DFT results

NbZnGa2 (space group I-4m2); r²SCAN; ΔEf -0.3 eV per atom
Au4BrCl3 (space group Pmm2), gap: HSE06, wavelength: 589, thickness: 500; an independent-particle absorption spectrum (r2SCAN+D4, shifted to HSE06's gap); computed optical absorption edge minus bandgap 0.45 eV; difference in optical absorption threshold between polarizations 0.52 eV; abs. coeff. (589 nm) 0.00 per μm; photovoltaic efficiency limit for an absorber thickness of 500 nm 2.6 %; RI at 589 nm 2.38; birefringence Δn at 589 nm 0.220
MnFrF3 (space group No. 166); r2SCAN+U; largest atom-resolved magnetic moment 4.25 μB; μ_0M_s 0.00 T; lowest energy among non-FM spin configurations, referenced to FM -15 meV per magnetic atom
FeHgCs2F6 (space group No. 225); r2SCAN+U; largest atom-resolved magnetic moment 4.02 μB; μ_0M_s 0.25 T; lowest energy among non-FM spin configurations, referenced to FM 68 meV per magnetic atom
LaBiO2Te (space group Cmcm); GGA-PBE; ΔEf -1.9 eV per atom
Mn2Bi2Tl3Cl13 (space group No. 8); r²SCAN; largest atom-resolved magnetic moment 4.37 μB; μ_0M_s 0.00 T; lowest energy among non-FM spin configurations, referenced to FM -5 meV per magnetic atom
Hg4I7Br (space group Pmm2); HSE; computed band gap Eg 2.0 eV
GaRuU (space group No. 189); r²SCAN; energy release (−ΔE) for reaction with water ice 3.09 eV per molecule
orthorhombic lithium magnesium nitride; r²SCAN; D_calc 2.43 g/cm^3; energy relative to competing phases -63 meV per atom; E_coh per atom 3.47 eV per atom [experimental value: LiMgN (antifluorite type): density = 2.41 g/cm³]
Pa2CoO6 (space group No. 164); r2SCAN+U; bulk modulus 183 GPa
SnMo2Ti (space group No. 131); r²SCAN; ΔEf -0.1 eV per atom
Sn2PdBa (space group No. 63); r²SCAN; ΔEf -0.7 eV per atom
GaTiPt2 (space group No. 194); r²SCAN; atomic volume 16 Å3/atom
vanadium oxyhydroxide (VO(OH)) (space group No. 36); r2SCAN+rVV10; largest atom-resolved magnetic moment 1.46 μB; μ_0M_s 0.00 T; lowest energy among non-FM spin configurations, referenced to FM -16 meV per magnetic atom
LaHBr2 (space group P63/mmc); r2SCAN+rVV10; computed difference between the minimum direct gap and the fundamental band gap of the freestanding monolayer 0.09 eV; monolayer ionization potential 7.50 eV; vacuum potential step across an isolated monolayer 0.00 eV; computed bandgap difference ΔEg (isolated layer minus bulk crystal) 0.17 eV; total magnetic moment per area of an isolated single layer 0 μB per nm²
LaCsS2 (space group No. 160); HSE; computed band gap Eg 3.4 eV
Zn6Sb5 (space group R-3c); r2SCAN+rVV10; D_calc 6.46 g/cm^3; energy relative to competing phases 33 meV per atom; E_coh per atom 2.21 eV per atom; DOS(EF) 0.37 per eV per atom
(110)-oriented Rh2ZrY surface (space group No. 225); r²SCAN; workfunction 3.6 eV
CrBe2F6 (space group No. 2); r²SCAN; net magnetic moment μ 0.0 Bohr magnetons per atom
Tl2RbBr3 (space group No. 164); r2SCAN+rVV10; ΔEf -1.3 eV per atom
LuPbO2F (space group No. 62); r²SCAN; ΔEf -3.0 eV per atom
TiSi3O8 (space group No. 154); r²SCAN; D_calc 2.59 g/cm^3; energy relative to competing phases 44 meV per atom; E_coh per atom 6.50 eV per atom
Mn3K2S4 (space group No. 13); GGA-PBE; D_calc 3.00 g/cm^3; energy relative to competing phases -78 meV per atom; E_coh per atom 3.80 eV per atom [experimental value: Mn3K2S4 (orthorhombic): density = 2.85 g/cm³ (single crystal, pycnometry)]
Ni7La3B2 (space group No. 166); r²SCAN; ΔEf -0.4 eV per atom